Computed values

LaTaO<sub>2</sub>Se<sub>2</sub> (R-3m)
functional: SevenNet-l3i5 (machine-learned potential)
formation energy: -1.71 eV/atom

RuIr<sub>3</sub>Si<sub>8</sub> (C2/m)
functional: PET-OMat-S (machine-learned potential)
formation energy: -0.45 eV/atom

CdSb (P6<sub>3</sub>mc)
functional: DFT-r2SCAN
remark: doubtful: it includes the strain energy of another functional's geometry
formation energy: 0.13 eV/atom
experiment: CdSb (Pbca): formation enthalpy = -14.4 kJ/mol (298 K)

Cu2GaAl3 (Pmmm)
functional: PBE+D3(BJ)
formation energy: 0.03 eV/atom